HfTmN$_{2}$ [P6$_{3}$/mmc, hexagonal] by r²SCAN → formation energy -1.98 eV/atom
Mo$_{3}$ScN$_{6}$ [P6$_{3}$/mcm, hexagonal] by r²SCAN → calculated band gap 0.82 eV
Cs2PdI2Cl4 [I4/mmm] by HSEsol → formation energy -1.24 eV/atom
Ca3MgCdO5 [Cm] by r2SCAN, without spin-orbit coupling, over all directions → mean electron effective mass 0.40 m_e
ZrNbSi2SbSe [P4/nmm] by r²SCAN → formation energy -0.82 eV/atom
BeCuAgSiTe$_{4}$ [I$\bar{4}$, tetragonal] by HSE06 → formation energy -0.22 eV/atom
P$_{15}$S$_{2}$ [P2$_{1}$/c, monoclinic] by r2SCAN+rVV10 → shear modulus 14 GPa, Young's modulus 37 GPa
HgW2S4 [R3] by r2SCAN+rVV10 → density 8.35 g/cm³, cohesive energy 5.02 eV/atom
SnZnP$_{2}$ [Pna2$_{1}$, orthorhombic] by HSE06 → calculated least direct gap 1.71 eV; vs expt.: SnZnP2 (chalcopyrite, I-42d): band gap = 1.45 eV (300 K, direct, undoped)
Li3VO4 [I-42m] by DD-RSH-CAM → calculated excess of the least direct gap over the band gap by DD-RSH-CAM 0.05 eV
BaNa$_{2}$Te$_{2}$ [P$\bar{3}$m1, trigonal] by HSE06 → calculated band gap 3.23 eV
Ta$_{2}$CsSe$_{4}$ [Pmmn, orthorhombic] by r²SCAN → surface energy of the lowest termination of the easiest face 0.19 J/m², work function of the lowest termination of the easiest face 2.48 eV